[r2SCAN-L] BiTi₂Nb₂Sb (space group #107): density of states within about 0.2 eV of the Fermi level = 0.729 states/eV per atom
[rMS-RPBEl] Pt2AgCuAl6 (space group P3m1): density of states within about 0.2 eV of the Fermi level = 0.201 states/eV per atom
[WC] CuPdCo₄ (space group #174), +1.6% [11-20] uniaxial strain: density of states within about 0.2 eV of the Fermi level = 0.926 states/eV per atom, spin polarisation near the Fermi level = -68.93 %, largest spin moment on one atom = 1.771 μB
[TM] Co₃NbSi₂ (space group #123): density of states within about 0.2 eV of the Fermi level = 0.440 states/eV per atom, spin polarisation near the Fermi level = 43.26 %, largest spin moment on one atom = 0.562 μB
[vdW-DF2] Zr4Al (space group I4/mmm): density of states within about 0.2 eV of the Fermi level = 1.165 states/eV per atom
[LAK] CoCu (space group P-6m2), at 2 GPa: density of states within about 0.2 eV of the Fermi level = 0.441 states/eV per atom, mean Fermi velocity = 5.691 10⁵ m/s, spin polarisation near the Fermi level = -40.60 %, largest spin moment on one atom = 1.940 μB
[TASK] Zn₃Pt₂Ce (space group #191), (0001) plane strained biaxially by -3%: density of states within about 0.2 eV of the Fermi level = 0.951 states/eV per atom, spin polarisation near the Fermi level = 50.92 %, largest spin moment on one atom = 0.535 μB
[DFT-PBEsol] Cr (space group Im-3m): density of states within about 0.2 eV of the Fermi level = 0.694 states/eV per atom, mean Fermi velocity = 5.329 10⁵ m/s
[DFT (LDA)] delafossite CoPdO₂ (space group #166), -2% [0001] uniaxial strain: density of states within about 0.2 eV of the Fermi level = 0.207 states/eV per atom, mean Fermi velocity = 4.264 10⁵ m/s
[DFT-PBEsol] MoCo4Pt (space group F-43m), +3% biaxial strain in the (001) plane: density of states within about 0.2 eV of the Fermi level = 1.678 states/eV per atom, spin polarisation near the Fermi level = -55.95 %, largest spin moment on one atom = 1.043 μB, orbital moment of the most magnetic element = 0.049 μB, energy relative to the unstrained cell = 25.76 meV/atom, mean in-plane stress, positive in tension = 10.89 GPa
[rev-vdW-DF2] Mo2VSe4Te2 (space group P3m1): density of states within about 0.2 eV of the Fermi level = 0.265 states/eV per atom, spin polarisation near the Fermi level = -26.91 %, largest spin moment on one atom = 0.759 μB
[DFT (LDA)] 6R-tantalum disulfide (space group #160), (0001) plane strained biaxially by -1.5%: density of states within about 0.2 eV of the Fermi level = 0.549 states/eV per atom
[hybrid DFT (HSE06)] IrNi₇ (space group #123): density of states within about 0.2 eV of the Fermi level = 0.326 states/eV per atom, spin polarisation near the Fermi level = -39.27 %, largest spin moment on one atom = 1.041 μB
[DFT (r2SCAN)] CrNb₃C₃ (space group #160): density of states within about 0.2 eV of the Fermi level = 0.274 states/eV per atom
[rev-vdW-DF2] titanium ditelluride (TiTe₂) (space group #194): density of states within about 0.2 eV of the Fermi level = 0.509 states/eV per atom
[DFT-PBEsol] Cr₃Ti₃C₄ (space group #156): density of states within about 0.2 eV of the Fermi level = 0.906 states/eV per atom, spin polarisation near the Fermi level = 24.86 %, largest spin moment on one atom = 0.603 μB